Within HSE06 (on a learned potential's structures, which DFT didn't relax again where its forces were small, with any size correction from that potential's own relaxations, and in HSE06's lattice), calcite-type AlBO3 (ion: O, by: vacancy, directions: 1) is found to have an activation energy for oxygen migration by the vacancy mechanism along the most favourable path, calculated with HSE06 of 1.30 eV.
brannerite-type MgV2O6 (ion: O, by: vacancy, directions: 1) was studied in a search for hops corrected in HSE06 (with a learned potential, which alone relaxed some or all structures) (remark: here with no correction for the supercell's size), where its activation energy for oxygen migration by the vacancy mechanism along the most favourable path, calculated with HSE06 equals 1.00 eV.